Calculated properties

niobium vanadium carbide (NbVC) in P3m1, #156, (11-20)-oriented surface, 7.5 Å thick layer by DFT-LDA → work function φ 3.8 eV
Y2Sc2AlPN4(010) slab in Imm2, #44, 9.1 Å thick layer by SCAN → work function φ 2.4 eV